Simulation summary

With DFT (PBEsol), we obtain for CaTcO$_{3}$ [Pnma] a modulus of rigidity of 84 GPa and a Young's modulus of 220 GPa.

Calculations on Ti3W(PO4)6 [R3] with HSE06 hybrid DFT yield a calculated energy band gap of 3.95 eV.

With r2SCAN meta-GGA, we obtain for TiMo$_{2}$ [I4/mmm] an atomic volume of 15.7 Å³/atom.

With r2SCAN+D4, we obtain for YSbSe3 [R3m] a density ρ of 5.34 g/cm3 and an E$_{compound}$ − E$_{competing}$ phases of 55 meV atom⁻¹.

With r2SCAN+rVV10, we obtain for the SrTa$_{2}$O$_{6}$ (201) surface [Pnma] an electron affinity χ from a semilocal functional of 2.65 eV and an ionization energy (IE) calculated with a semilocal XC functional of 6.52 eV.

With derived from a search for surface states (r2SCAN), we obtain for ZnBeTe2 [P-4m2] (remark: may differ on a face or cut of like energy) a surface-to-bulk band gap ratio (semilocal DFT) of 94 %.

Calculations on the (10-10) surface of CaGa2P2 [P63/mmc] with r2SCAN+rVV10 yield a surface energy of 0.98 J/m2.

Calculations on a neutral Te-site vacancy in ordered AgTe$_{0.5}$Se$_{0.5}$ [Cm] (Te-rich) with r2SCAN+rVV10 yield a ΔE$_{f}$ of 0.00 eV.